1. orthorhombic SrInGaO4 (Pnma), compare: mixture: RPBE against the same mixture energy in RPBE above the mixture of its competing phases -26 meV per atom
2. tetragonal TaPO2N2 (I4_1md), compare: mixture: RPBE against the same mixture energy in RPBE above the mixture of its competing phases 71 meV per atom
3. orthorhombic Ir2Si (Pnma), compare: mixture: RPBE against the same mixture energy in RPBE above the mixture of its competing phases 54 meV per atom
4. rhombohedral KNi4Sb2 (R-3m), compare: mixture: RPBE against the same mixture energy in RPBE above the mixture of its competing phases -19 meV per atom
5. orthorhombic Cu2MnO4 (Imma), compare: mixture: RPBE against the same mixture energy in RPBE above the mixture of its competing phases 19 meV per atom
6. rhombohedral Ni(OH)3 (R3), compare: mixture: RPBE against the same mixture energy in RPBE above the mixture of its competing phases -16 meV per atom
7. rhombohedral RbBiTi2O6 (R3m), compare: mixture: RPBE against the same mixture energy in RPBE above the mixture of its competing phases 98 meV per atom
8. triclinic Sc2Hf5O13 (P1), compare: mixture: RPBE against the same mixture energy in RPBE above the mixture of its competing phases 41 meV per atom